DFT results

| Crystal | Symmetry | System | Theory | Result |
|---|---|---|---|---|
| Te2O5 | P2_1 | temperature: 300 | Boltzmann equation in PET-MAD, on a structure that the potential relaxed and DFT didn't | mean lattice thermal conductivity at 300 K by the Boltzmann equation in a learned potential 5.77 W/(m K); lattice thermal conductivity in its best direction at 300 K by the Boltzmann equation in a learned potential 8.46 W/(m K); lattice thermal conductivity in its worst direction at 300 K by the Boltzmann equation in a learned potential 2.29 W/(m K); ratio of the best direction's lattice thermal conductivity to the worst's at 300 K by the Boltzmann equation in a learned potential 3.69; mean lattice thermal conductivity with one isotope of each element at 300 K by the Boltzmann equation in a learned potential 5.84 W/(m K); mean width of the phonons, as a share of their frequency, at 300 K by the Boltzmann equation in a learned potential 1.65 % |
| delafossite CuRhO2 | - | temperature: 300 | Boltzmann equation in PET-MAD, on a structure that the potential relaxed and DFT didn't | mean lattice thermal conductivity at 300 K by the Boltzmann equation in a learned potential 53.91 W/(m K); lattice thermal conductivity in its best direction at 300 K by the Boltzmann equation in a learned potential 55.21 W/(m K); lattice thermal conductivity in its worst direction at 300 K by the Boltzmann equation in a learned potential 53.26 W/(m K); ratio of the best direction's lattice thermal conductivity to the worst's at 300 K by the Boltzmann equation in a learned potential 1.04; mean lattice thermal conductivity with one isotope of each element at 300 K by the Boltzmann equation in a learned potential 55.22 W/(m K); mean width of the phonons, as a share of their frequency, at 300 K by the Boltzmann equation in a learned potential 3.08 % |
| NaGeB6 | Cmce | temperature: 300 | Boltzmann equation in PET-MAD, on a structure that the potential relaxed and DFT didn't | mean lattice thermal conductivity at 300 K by the Boltzmann equation in a learned potential 16.46 W/(m K); mean lattice thermal conductivity with one isotope of each element at 300 K by the Boltzmann equation in a learned potential 18.22 W/(m K); mean width of the phonons, as a share of their frequency, at 300 K by the Boltzmann equation in a learned potential 2.01 %; share of the lattice thermal conductivity that is tunnelling between modes at 300 K by the Boltzmann equation in a learned potential 2.12 %; share of the heat-carrying phonons' scattering that is by four-phonon collisions at 300 K by the Boltzmann equation in a learned potential 3.3 %; free path beyond which half of the heat is carried at 300 K by the Boltzmann equation in a learned potential 180.4 nm |
| Li2CuO2 | Immm | temperature: 300 | Boltzmann equation in PET-MAD, on a structure that the potential relaxed and DFT didn't | mean lattice thermal conductivity at 300 K by the Boltzmann equation in a learned potential 14.85 W/(m K); lattice thermal conductivity in its best direction at 300 K by the Boltzmann equation in a learned potential 19.85 W/(m K); lattice thermal conductivity in its worst direction at 300 K by the Boltzmann equation in a learned potential 11.64 W/(m K); ratio of the best direction's lattice thermal conductivity to the worst's at 300 K by the Boltzmann equation in a learned potential 1.71; mean lattice thermal conductivity with one isotope of each element at 300 K by the Boltzmann equation in a learned potential 15.20 W/(m K); mean width of the phonons, as a share of their frequency, at 300 K by the Boltzmann equation in a learned potential 1.97 % |
| Ag2CdSnS4 | I-4 | temperature: 300 | Boltzmann equation in PET-MAD, on a structure that the potential relaxed and DFT didn't | mean lattice thermal conductivity at 300 K by the Boltzmann equation in a learned potential 0.53 W/(m K); lattice thermal conductivity in its best direction at 300 K by the Boltzmann equation in a learned potential 0.55 W/(m K); lattice thermal conductivity in its worst direction at 300 K by the Boltzmann equation in a learned potential 0.52 W/(m K); ratio of the best direction's lattice thermal conductivity to the worst's at 300 K by the Boltzmann equation in a learned potential 1.07; mean lattice thermal conductivity with one isotope of each element at 300 K by the Boltzmann equation in a learned potential 0.53 W/(m K); mean width of the phonons, as a share of their frequency, at 300 K by the Boltzmann equation in a learned potential 5.77 % |
| LaSiP2H | Pca2_1 | temperature: 300 | Boltzmann equation in PET-MAD, on a structure that the potential relaxed and DFT didn't | mean lattice thermal conductivity at 300 K by the Boltzmann equation in a learned potential 7.31 W/(m K); lattice thermal conductivity in its best direction at 300 K by the Boltzmann equation in a learned potential 10.21 W/(m K); lattice thermal conductivity in its worst direction at 300 K by the Boltzmann equation in a learned potential 3.95 W/(m K); ratio of the best direction's lattice thermal conductivity to the worst's at 300 K by the Boltzmann equation in a learned potential 2.59; mean lattice thermal conductivity with one isotope of each element at 300 K by the Boltzmann equation in a learned potential 7.34 W/(m K); mean width of the phonons, as a share of their frequency, at 300 K by the Boltzmann equation in a learned potential 1.17 % |
| Rb3Zn7TlSn6Sb10 | R3c | temperature: 300 | Boltzmann equation in PET-MAD, on a structure that the potential relaxed and DFT didn't | mean lattice thermal conductivity at 300 K by the Boltzmann equation in a learned potential 0.32 W/(m K); lattice thermal conductivity in its best direction at 300 K by the Boltzmann equation in a learned potential 0.33 W/(m K); lattice thermal conductivity in its worst direction at 300 K by the Boltzmann equation in a learned potential 0.31 W/(m K); ratio of the best direction's lattice thermal conductivity to the worst's at 300 K by the Boltzmann equation in a learned potential 1.07; mean lattice thermal conductivity with one isotope of each element at 300 K by the Boltzmann equation in a learned potential 0.32 W/(m K); mean width of the phonons, as a share of their frequency, at 300 K by the Boltzmann equation in a learned potential 6.20 % |
| Cu7AgP16 | P1 | temperature: 300 | Boltzmann equation in PET-MAD, on a structure that the potential relaxed and DFT didn't | mean lattice thermal conductivity at 300 K by the Boltzmann equation in a learned potential 0.58 W/(m K); lattice thermal conductivity in its best direction at 300 K by the Boltzmann equation in a learned potential 0.76 W/(m K); lattice thermal conductivity in its worst direction at 300 K by the Boltzmann equation in a learned potential 0.44 W/(m K); ratio of the best direction's lattice thermal conductivity to the worst's at 300 K by the Boltzmann equation in a learned potential 1.72; mean lattice thermal conductivity with one isotope of each element at 300 K by the Boltzmann equation in a learned potential 0.59 W/(m K); mean width of the phonons, as a share of their frequency, at 300 K by the Boltzmann equation in a learned potential 6.10 % |
| Cs2NaGaOS2 | P2_1/c | temperature: 300 | Boltzmann equation in PET-MAD, on a structure that the potential relaxed and DFT didn't | mean lattice thermal conductivity at 300 K by the Boltzmann equation in a learned potential 0.44 W/(m K); lattice thermal conductivity in its best direction at 300 K by the Boltzmann equation in a learned potential 0.55 W/(m K); lattice thermal conductivity in its worst direction at 300 K by the Boltzmann equation in a learned potential 0.31 W/(m K); ratio of the best direction's lattice thermal conductivity to the worst's at 300 K by the Boltzmann equation in a learned potential 1.79; mean lattice thermal conductivity with one isotope of each element at 300 K by the Boltzmann equation in a learned potential 0.44 W/(m K); mean width of the phonons, as a share of their frequency, at 300 K by the Boltzmann equation in a learned potential 5.57 % |
| NaGaAlSnAs3 | R3m | temperature: 300 | Boltzmann equation in PET-MAD, on a structure that the potential relaxed and DFT didn't | mean lattice thermal conductivity at 300 K by the Boltzmann equation in a learned potential 6.36 W/(m K); lattice thermal conductivity in its best direction at 300 K by the Boltzmann equation in a learned potential 8.75 W/(m K); lattice thermal conductivity in its worst direction at 300 K by the Boltzmann equation in a learned potential 1.59 W/(m K); ratio of the best direction's lattice thermal conductivity to the worst's at 300 K by the Boltzmann equation in a learned potential 5.51; mean lattice thermal conductivity with one isotope of each element at 300 K by the Boltzmann equation in a learned potential 6.51 W/(m K); mean width of the phonons, as a share of their frequency, at 300 K by the Boltzmann equation in a learned potential 0.94 % |
| MgVO2 | R-3m | temperature: 300 | Boltzmann equation in PET-OMat, on a structure that the potential relaxed and DFT didn't | mean lattice thermal conductivity at 300 K by the Boltzmann equation in a learned potential 23.19 W/(m K); lattice thermal conductivity in its best direction at 300 K by the Boltzmann equation in a learned potential 25.12 W/(m K); lattice thermal conductivity in its worst direction at 300 K by the Boltzmann equation in a learned potential 19.33 W/(m K); ratio of the best direction's lattice thermal conductivity to the worst's at 300 K by the Boltzmann equation in a learned potential 1.30; mean lattice thermal conductivity with one isotope of each element at 300 K by the Boltzmann equation in a learned potential 24.28 W/(m K); mean width of the phonons, as a share of their frequency, at 300 K by the Boltzmann equation in a learned potential 0.85 % |
| NiPd4O5 | C2/c | temperature: 300 | Boltzmann equation in PET-OMat, on a structure that the potential relaxed and DFT didn't | mean lattice thermal conductivity at 300 K by the Boltzmann equation in a learned potential 39.16 W/(m K); lattice thermal conductivity in its best direction at 300 K by the Boltzmann equation in a learned potential 42.42 W/(m K); lattice thermal conductivity in its worst direction at 300 K by the Boltzmann equation in a learned potential 37.01 W/(m K); ratio of the best direction's lattice thermal conductivity to the worst's at 300 K by the Boltzmann equation in a learned potential 1.15; mean lattice thermal conductivity with one isotope of each element at 300 K by the Boltzmann equation in a learned potential 42.62 W/(m K); mean width of the phonons, as a share of their frequency, at 300 K by the Boltzmann equation in a learned potential 0.49 % |
| CaV2O5 | Pmmn | temperature: 300 | Boltzmann equation in PET-OMat, on a structure that the potential relaxed and DFT didn't | mean lattice thermal conductivity at 300 K by the Boltzmann equation in a learned potential 3.92 W/(m K); lattice thermal conductivity in its best direction at 300 K by the Boltzmann equation in a learned potential 5.03 W/(m K); lattice thermal conductivity in its worst direction at 300 K by the Boltzmann equation in a learned potential 2.61 W/(m K); ratio of the best direction's lattice thermal conductivity to the worst's at 300 K by the Boltzmann equation in a learned potential 1.93; mean lattice thermal conductivity with one isotope of each element at 300 K by the Boltzmann equation in a learned potential 3.94 W/(m K); mean width of the phonons, as a share of their frequency, at 300 K by the Boltzmann equation in a learned potential 2.38 % |
| RbAgCdTeSe | Pnma | temperature: 300 | Boltzmann equation in PET-MAD, on a structure that the potential relaxed and DFT didn't | mean lattice thermal conductivity at 300 K by the Boltzmann equation in a learned potential 0.46 W/(m K); lattice thermal conductivity in its best direction at 300 K by the Boltzmann equation in a learned potential 0.56 W/(m K); lattice thermal conductivity in its worst direction at 300 K by the Boltzmann equation in a learned potential 0.40 W/(m K); ratio of the best direction's lattice thermal conductivity to the worst's at 300 K by the Boltzmann equation in a learned potential 1.41; mean lattice thermal conductivity with one isotope of each element at 300 K by the Boltzmann equation in a learned potential 0.46 W/(m K); mean width of the phonons, as a share of their frequency, at 300 K by the Boltzmann equation in a learned potential 6.81 % |
| CuPd3O4 | C2 | temperature: 300 | Boltzmann equation in PET-OMat, on a structure that the potential relaxed and DFT didn't | mean lattice thermal conductivity at 300 K by the Boltzmann equation in a learned potential 30.46 W/(m K); lattice thermal conductivity in its best direction at 300 K by the Boltzmann equation in a learned potential 34.91 W/(m K); lattice thermal conductivity in its worst direction at 300 K by the Boltzmann equation in a learned potential 27.57 W/(m K); ratio of the best direction's lattice thermal conductivity to the worst's at 300 K by the Boltzmann equation in a learned potential 1.27; mean lattice thermal conductivity with one isotope of each element at 300 K by the Boltzmann equation in a learned potential 32.00 W/(m K); mean width of the phonons, as a share of their frequency, at 300 K by the Boltzmann equation in a learned potential 0.70 % |
| Rb4ZnGa12Sb4P6 | I-43m | temperature: 300 | Boltzmann equation in PET-MAD, on a structure that the potential relaxed and DFT didn't | mean lattice thermal conductivity at 300 K by the Boltzmann equation in a learned potential 1.79 W/(m K); lattice thermal conductivity in its best direction at 300 K by the Boltzmann equation in a learned potential 1.79 W/(m K); lattice thermal conductivity in its worst direction at 300 K by the Boltzmann equation in a learned potential 1.79 W/(m K); ratio of the best direction's lattice thermal conductivity to the worst's at 300 K by the Boltzmann equation in a learned potential 1.00; mean lattice thermal conductivity with one isotope of each element at 300 K by the Boltzmann equation in a learned potential 1.80 W/(m K); mean width of the phonons, as a share of their frequency, at 300 K by the Boltzmann equation in a learned potential 1.50 % |